DFT results

Q: What does RPBE give for vacancy-assisted diffusion of substitutional N on C sites in rocksalt TiC (path: the lowest for long-range travel) (remark: a rival form or path lies close; not checked against measurements)?
A: The lowest principal value of the saddle's elastic dipole less the ground state's orientation average (positive if it expands the crystal) is 6.2 eV, the middle principal value of the saddle's elastic dipole less the ground state's orientation average (positive if it expands the crystal) is 9.2 eV and the highest principal value of the saddle's elastic dipole less the ground state's orientation average (positive if it expands the crystal) is 23.0 eV.

Q: What does r2SCAN+rVV10 give for Mg+Si co-substituted AlN in the zinc blende structure (cation site fractions: Mg 8.33%, Si 8.33%) (stress-free, one quasi-random Al40Mg4Si4N48 cell) (remark: not checked against measurements)?
A: The energy relative to the wurtzite phase is 23.3 meV per formula unit.

Q: What does optB88-vdW//r2SCAN+rVV10 give for the reaction MoOCl4 → MoOCl3* + Cl* at a full inhibitor layer of aniline (bound by aniline → C6H6N* + ½ H2; 2.0 per nm²) on bare W(110) slab (1.48 nm² cell) (remark: not checked against measurements)?
A: The transition-state energy (relative to the separated reactants) is -4.45 eV, the activation barrier (from the adsorbed state) is 0.69 eV and the reaction energy (from the separated reactants to the adsorbed products) is -4.74 eV.

Task: estimate the r2SCAN+rVV10//rev-vdW-DF2 result for the surface reaction Ru(CO)<sub>2</sub>_ads → Ru(CO)_ads + CO_ads over Ru(0001) (remark: this method puts whole depositions too far uphill).
Answer: reaction energy (each species adsorbed separately) 0.25 eV